At the r²SCAN level, SrPdAg4 (space group P-6m2) shows a states at the Fermi level of 0.29 per eV per atom.
At the r²SCAN+U+rVV10 shifted to the HSE06 gap level, TiH2I3 (space group P63/mmc) shows a computed onset above band gap of 0.13 eV, an onset of direct absorption at 10 per μm of 2.82 eV, a direct absorption at 589 nm of 0.00 per μm and an efficiency of an ideal solar cell 0.5 μm thick by direct absorption of 13.0 %.
According to r²SCAN+rVV10, C<sub>34</sub>H<sub>31</sub>NO<sub>2</sub> (space group P1) has a computed band gap of 4.11 eV.
At the HSE level, SrPdPt<sub>2</sub>Si<sub>2</sub> (space group P-3m1) shows a computed band gap of 0.00 eV.
At the r²SCAN+rVV10 level, CsPBr<sub>3</sub> (space group P-1) shows a mean Bader basin volume (Cs) of 38.4 Å³, a mean Bader basin volume (P) of 21.4 Å³ and a mean Bader basin volume (Br) of 38.2 Å³.
According to r²SCAN, Na<sub>2</sub>Yb<sub>2</sub>B<sub>2</sub>TeO<sub>10</sub> (space group P2<sub>1</sub>/c) has a computed least direct gap of 1.04 eV and a computed band gap with spin-orbit coupling of 0.81 eV.
According to r²SCAN, ordered MgTe<sub>0.8</sub>S<sub>0.2</sub> (space group P3m1) has a r2SCAN gap without the coupling of 2.21 eV.
According to r²SCAN, Mg3CuZn2 (space group Cmcm) has a width of hyperbolic range of 0.00 eV and a mean interband ε2 from 800 to 2500 nm of 72.
At the r²SCAN level, Ti2PdPtCu2Al2 (space group P-4m2) shows an interband ε2 (0.5 eV) of 1.2, an interband ε2 (0.75 eV) of 8.2, an interband ε2 (1 eV) of 53, an interband ε2 (1.25 eV) of 43, an interband ε2 (1.5 eV) of 25 and an interband ε2 (2 eV) of 17.
According to r²SCAN, Li<sub>4</sub>PtHfO<sub>6</sub> (space group C2) has a distance to the next valence band of 0.22 eV.
At the r²SCAN level, KIrBeH<sub>6</sub> (space group P312) shows an electrons per atom (filled shells, K 3p) of 6.0, a band centre from the valence band top (filled shells, K 3p) of -13.36 eV, an electrons per atom (filled shells, Ir 5d) of 8.0, a band centre from the valence band top (filled shells, Ir 5d) of -2.08 eV, an electrons per atom (filled shells, H 1s) of 1.1 and a band centre from the valence band top (filled shells, H 1s) of -3.53 eV.
At the r²SCAN+SOC level, Rb<sub>4</sub>CaCl<sub>6</sub> (space group R-3c) shows a valence spin splitting of 0.00 meV, a valence spin splitting coefficient α of 0.00 eV Å, a conduction spin splitting of 0.00 meV and a conduction spin splitting coefficient α of 0.00 eV Å.
At the r²SCAN level, Ca2Pt4GaGe3 (space group P-4m2) shows a formation energy of -0.87 eV/atom.
At the r²SCAN level, Sc<sub>2</sub>IrPdIn<sub>4</sub> (space group Amm2) shows a formation energy of -0.60 eV/atom.
At the r²SCAN shifted to the HSE06 gap level, Ba<sub>2</sub>LaCu<sub>2</sub>NbO<sub>8</sub> (space group I4/mcm) shows a refractive index at long wavelengths of 2.26, an electronic permittivity of 5.13, a refractive index at 589 nm of 2.41, a birefringence at long wavelengths of 0.259, a birefringence at 589 nm of 0.379 and an onset of direct absorption at 1 per μm of 3.10 eV.
At the r²SCAN level, Ca<sub>3</sub>ZnAl<sub>3</sub>Si<sub>2</sub> (space group P-62m) shows a nearest neighbours (Al–Si) of 2.69 Å, a nearest neighbours (Zn–Al) of 2.77 Å and a nearest neighbours (Ca–Zn) of 2.92 Å.